Simulation summary

At the r²SCAN+rVV10 level, a neutral Ag vacancy in Ag3Si5As6 (I-43m) shows a vacancy-induced change in total magnetic moment of 0.00 μB.
At the vdW-DF-cx level, trigonal Sr$_{4}$Te$_{3}$Cl$_{2}$ (#164) shows a net magnetization of 0.0 Bohr magnetons per atom.
According to DFT (r2SCAN), Pd8Be (Fm-3m) has a net magnetization of 0.0 Bohr magnetons per atom.
At the DFT (r2SCAN) level, triclinic CsTeOF$_{5}$ (#1) shows a cell volume per atom of 18 Å3/atom.
According to r²SCAN+rVV10, the (201) surface plane of monoclinic CaYSi$_{2}$Te$_{6}$ (#4) (remark: perhaps lowered by a distortion) has a γ$_{surf}$ of 0.4 J/m².
At the DFT (r2SCAN) level, tetragonal Ti$_{4}$Re$_{2}$OsPd (#123) shows a ρ of 11.96 g/cm3, an energy relative to competing phases of 41 meV per atom, a cohesive energy (E$_{coh}$) of 6.34 eV atom⁻¹ and a density of states at the Fermi energy of 0.47 per eV per atom.
According to DFT (r2SCAN), tetragonal CsTaTeO$_{6}$ (#91) has a net magnetization of 0.0 Bohr magnetons per atom.
According to DFT (r2SCAN), the (201) surface plane of tetragonal Hf$_{2}$TaGe$_{2}$ (#127) has a γ$_{surf}$ of 2.0 J/m².
According to DFT (r2SCAN), trigonal Gd$_{3}$O(CO$_{3}$)$_{3}$(OH) (#159) has a B$_{0}$ of 90 GPa.
At the r²SCAN+rVV10 level, the (10$\bar{1}$4) surface plane of rhombohedral LiInS$_{2}$ (lithium thioindate) (#166) shows a γ$_{surf}$ of 0.5 J/m².
According to DFT (r2SCAN), rhombohedral BaGdO$_{2}$ (#166) has a cell volume per atom of 17 Å3/atom.
According to DFT (r2SCAN), orthorhombic Cs$_{2}$Cd$_{3}$S$_{4}$ (#72) has a ρ of 4.53 g/cm3, an energy relative to competing phases of 22 meV per atom and a cohesive energy (E$_{coh}$) of 2.86 eV atom⁻¹.
According to hybrid DFT (HSE06), rhombohedral Ba$_{2}$TaSbO$_{6}$ (#146) has a net magnetization of 0.0 Bohr magnetons per atom.
According to DFT (r2SCAN), Mg4Co2Rh5As3P3 (P4/mmm) has a B$_{0}$ of 146 GPa.
At the hybrid DFT (HSE06) level, tetragonal Mg$_{6}$Hf$_{9}$N$_{16}$ (#111) shows a ρ of 9.11 g/cm3 and an energy relative to competing phases of 24 meV per atom.
According to the study of a defect (r²SCAN, against HSE06's band edges), As on Se's site in Zn2Al2Se5 (C2) has a defect formation energy at mid-gap under the most favorable growth conditions of 1.06 eV.
According to DFT (r2SCAN), the (010) surface plane of orthorhombic Cs$_{2}$Pt$_{3}$Ge$_{3}$ (#63) (remark: perhaps lowered by a distortion) has a γ$_{surf}$ of 0.2 J/m².
At the DFT (r2SCAN) level, hexagonal LaPt$_{3}$Al$_{2}$ (#191) shows a cell volume per atom of 18 Å3/atom.
According to r²SCAN+rVV10, the (33$\bar{1}$) surface plane of monoclinic Hg$_{3}$SeS$_{2}$ (#9) has a γ$_{surf}$ of 0.3 J/m².
According to RPBE, the (301) surface plane of tetragonal Al$_{8}$Si (#139) has a RPBE adsorption energy of N of -0.94 eV.
According to DFT (r2SCAN), tetragonal CrPt$_{5}$Si (#123) has a computed E$_{gap}$ of 0.0 eV.
According to DFT-PBEsol, tetragonal YPa$_{3}$N$_{4}$ (#129) has a ρ of 11.90 g/cm3, an energy relative to competing phases of 12 meV per atom and a density of states at the Fermi energy of 0.58 per eV per atom.
At the DFT (r2SCAN) level, tetragonal SrMgCl$_{4}$ (#88) shows a net magnetization of 0.0 Bohr magnetons per atom.
At the DFT (r2SCAN) level, the (331) surface of pyrochlore Lu2Ge2O7 (Fd-3m) (remark: may be polar) shows a γ$_{surf}$ of 1.7 J/m².
At the DFT (r2SCAN) level, the (20$\bar{2}$1) surface plane of hexagonal FePdP (#189) shows a γ$_{surf}$ of 1.2 J/m².
At the r²SCAN+rVV10 level, tetragonal BaYSn$_{2}$Se (#129) shows a ΔH$_{f}$ of -1.2 eV atom⁻¹.
According to DFT (r2SCAN), the (105) surface plane of tetragonal CsPd$_{2}$As$_{2}$ (#139) (remark: perhaps lowered by a distortion) has a γ$_{surf}$ of 0.4 J/m².
According to DFT (r2SCAN), triclinic CrZr$_{31}$O$_{15}$N$_{33}$ (#1) (remark: the magnetic order is undecided) has a largest atom-resolved magnetic moment of 0.92 μB.
According to DFT (r2SCAN), trigonal Ag$_{4}$InNbS$_{6}$ (#143) has a shear modulus of 16 GPa and a Young modulus of 45 GPa.
At the DFT (r2SCAN) level, Ti3MoC4 (P63/mmc) shows a cell volume per atom of 10 Å3/atom.
According to r²SCAN+rVV10, Cu2CdSnTe2S2 (Fmm2) has a shear modulus of 21 GPa and a Young modulus of 57 GPa.
At the r²SCAN+U level, CuMo2O7 (P-1) shows a computed E$_{gap}$ of 1.6 eV.